Computed values

Q: What does WC give for a (110) film of LuCd (about 13 Å thick, with Pd for the outermost Cd)?
A: The work function φ is 2.89 eV.

Task: estimate the r2SCAN+SOC result for the (11-20) surface of In5P4As [R-3m] (3.9 Å film).
Answer: work function φ 4.63 eV

Task: estimate the DFT-PBEsol result for Ni<sub>2</sub>Co<sub>3</sub> (11-20) [R-3m] (slab thickness = 4.9 Å).
Answer: work function φ 4.54 eV

Q: What does r2SCAN+rVV10 give for In<sub>2</sub>ZnLaMg (100) [I-4m2] (slab thickness = 4.5 Å)?
A: The work function φ is 3.64 eV.

Task: estimate the WC result for a thin film exposing the (10-10) face of Cu<sub>6</sub>La<sub>2</sub>Sr (thickness ≈ 13 Å, indexed as {11-20} in the underlying hexagonal cell, Ni substituted for the outermost Cu).
Answer: work function φ 2.90 eV

Q: What does r2SCAN+SOC give for Ga<sub>5</sub>Ba (11-20) [P6/mmm] (slab thickness = 9.1 Å)?
A: The work function φ is 3.24 eV.

Q: What does r2SCAN-L give for SnNiPdTi (110) [F-43m] (slab thickness = 6.6 Å)?
A: The work function φ is 4.39 eV.

Q: What does r2SCAN+D3(BJ) give for a substitutional As impurity at the S site in a sheet of Sn<sub>2</sub>HfS<sub>2</sub>Se<sub>4</sub> (1 out of 6)?
A: The work function φ is 6.26 eV.